Q: What does RPBE//rev-vdW-DF2 give for the reaction Ti(CH3)Cp2* → Ti(CH3)(Cp)* + (Cp)* on Si-terminated C54-TiSi2(111) (remark: a much lower path may exist; DFT didn't follow the whole path)?
A: The reaction barrier measured from the adsorbed reactant is 1.47 eV.

Task: estimate the rev-vdW-DF2 result for scission of surface-bound NH2NH into surface-bound NH2 and NH on Ir(211) (remark: this method missed its lab check).
Answer: reaction barrier measured from the adsorbed reactant 0.67 eV

Q: What does rev-vdW-DF2 give for the reaction MoO(C2H4)F3* → MoOF3* + C2H4* on Mo(110) (remark: this method missed its lab check)?
A: The reaction barrier measured from the adsorbed reactant is 0.21 eV.

Q: What does optB88-vdW//rev-vdW-DF2 give for SiH3SiH2SiH2* dissociation to SiH2SiH2* and SiH3* on the Si termination of ZrSi2(021) (c < a < b setting) (remark: the same calculation in rev-vdW-DF2 missed its lab check)?
A: The reaction barrier measured from the adsorbed reactant is 0.61 eV.

Task: estimate the rev-vdW-DF2 result for Ti(NH2)(HI)* → Ti(NH2)* + HI* on N/Ti-terminated TiN(100) (remark: this method missed its lab check; the top lies below the separated reactants or products).
Answer: reaction barrier measured from the adsorbed reactant 0.55 eV

Q: What does optB88-vdW//rev-vdW-DF2 give for the reaction Cu(hfac)2* → Cu(hfac)* + hfac* on Cu(111) (hfac: hexafluoroacetylacetonate) (remark: the same calculation in rev-vdW-DF2 missed its lab check; the top lies below the separated reactants or products)?
A: The reaction barrier measured from the adsorbed reactant is 0.09 eV and the apparent activation barrier, referenced to the gas-phase reactant is -1.94 eV.

Task: estimate the optB88-vdW//rev-vdW-DF2 result for *AlBr → *Al + *Br on the mixed Al/Sc-terminated Al3Sc(111) surface (remark: the same calculation in rev-vdW-DF2 missed its lab check).
Answer: reaction barrier measured from the adsorbed reactant 0.11 eV and apparent activation barrier, referenced to the gas-phase reactant -1.87 eV

Task: estimate the r²SCAN+rVV10//rev-vdW-DF2 result for CH3C(ads) → CH2C(ads) + H(ads) on Si-terminated Mo3Si(110) (remark: the same calculation in rev-vdW-DF2 missed its lab check).
Answer: reaction barrier measured from the adsorbed reactant 0.56 eV

Task: estimate the optB88-vdW//rev-vdW-DF2 result for CHCHN* dissociation to CCHN* + H* on the NiAl(110) surface exposing both Al and Ni (remark: the same calculation in rev-vdW-DF2 missed its lab check).
Answer: reaction barrier measured from the adsorbed reactant 1.05 eV

Q: What does RPBE//rev-vdW-DF2 give for the dissociation of adsorbed CH2CCHCC to adsorbed CHCCHCC and H on Sc/Si-terminated ScSi(010) (unit cell with c < a < b)?
A: The reaction barrier measured from the adsorbed reactant is 1.02 eV.

Q: What does r²SCAN+rVV10//rev-vdW-DF2 give for AlClF(ads) → AlCl(ads) + F(ads) on Al-terminated Al3Ti(110) (remark: the same calculation in rev-vdW-DF2 missed its lab check)?
A: The reaction barrier measured from the adsorbed reactant is 0.67 eV.

Q: What does optB88-vdW//rev-vdW-DF2 give for the reaction CH3NH2* → CH3NH* + H* on Si-terminated IrSi(011) (axes b < a < c) (remark: the same calculation in rev-vdW-DF2 missed its lab check)?
A: The reaction barrier measured from the adsorbed reactant is 0.78 eV and the apparent activation barrier, referenced to the gas-phase reactant is -0.75 eV.